Simulation summary

* α-cristobalite SiO2(101) with 4.9 single silanols per nm², band of the O-H stretch of weakly hydrogen-bonded OH bonded to Si (the higher in wavenumber of 2 such; 2 modes per cell) at the reacting site before the step O-H* + Ru(EtCp)(dmpd) → O-Ru(dmpd)* + EtCpH (dmpd = 2,4-dimethylpentadienyl), 1.6 nm² cell: rev-vdW-DF2 average length of the bonds undergoing the stretching vibration 0.976 Å
* wurtzite GaN, Fe(Ga)–B(Ga), charge +1, spin 3, about C1 symmetry, nucleus: Ga with 4 N at 1.93 to 1.95 Å, 3.16 Å from the atom with the most spin: DFT-HSE06 (remark: a state with opposed spins is lower; not HSE06's ground state; the isotropic part lacks core polarization) isotropic hyperfine parameter a(⁶⁹Ga) -11.2 MHz, axial hyperfine coupling constant b of ⁶⁹Ga (with A∥ = a + 2b) 0.89 MHz
* Au (Fm-3m, #225), Ni(Au): RPBE on r2SCAN geometries (remark: not checked against measurements) heat of solution of Ni from bulk nickel 0.36 eV
* gas-phase dissociative ionization e⁻ + WO2(NMe2)2 → WO2(NMe2) + NMe2⁺ (rearranged) + 2 e⁻: r2SCAN-D4//ωB97X-D3(BJ) (remark: not checked against measurements) minimum energy thermochemically required for the reaction at 0 K 9.70 eV